DFT results

## PdRh₂ in #71
DFT-PBEsol results
near-Fermi-level density of states (DOS, window half-width ≈ 0.2 eV): 1.733 states/eV per atom
average electron speed at the Fermi level: 3.238 10⁵ m/s
Voigt–Reuss–Hill shear modulus: 123.7 GPa
polycrystalline Young's modulus (Hill): 320.8 GPa
ħω_p (directional average): 6.880 eV
mean ρ_0 × λ over crystal directions: 4.362 10⁻¹⁶ Ω m²

## TaNi2B2 in I4/mmm
DFT-PBEsol results
heat of formation: -0.59 eV atom⁻¹

## Mo2RuAg in P4mm
DFT (r2SCAN) results
heat of formation: 0.43 eV atom⁻¹

## AuAl in #198
HISS results
near-Fermi-level density of states (DOS, window half-width ≈ 0.2 eV): 0.163 states/eV per atom

## CaMg₂Cu₃ in #123
DFT-PBEsol results
remark: without LO-TO splitting
highest-frequency Γ mode without LO–TO splitting: 278 cm-1

## ZrTi₂CuIn₂ in #139
HISS results
near-Fermi-level density of states (DOS, window half-width ≈ 0.4 eV): 0.487 states/eV per atom

## CaHgAs in #2
HISS results
volume per atom: 25.7 A^3/atom

## Cu₂HfS₃ in #12
vdW-DF3-opt2 results
remark: doubtful: it includes the strain energy of another functional's geometry
heat of formation: -0.98 eV atom⁻¹

## MoRh₃Al₂ in #123
HSE12s results
lowest optical-branch frequency at the BZ center (negative for an imaginary mode): 120.0 cm-1

## WRu in Pmma
PBEsol+DMFT results
highest long-lived on-site d-electron moment in the paramagnetic (PM) phase: 0.078 μB
largest instantaneous d-shell magnetic moment: 1.519 μB
ratio of the quasiparticle effective mass to the band mass: 1.072

## aluminum orthovanadate in #12
SevenNet-l3i5 (machine-learned potential) results
lowest optical-branch frequency at the BZ center (negative for an imaginary mode): 97.62 cm-1

## SrY₃Si₄ in #8
PET-OMAD-S (machine-learned potential) results
heat of formation: -0.77 eV atom⁻¹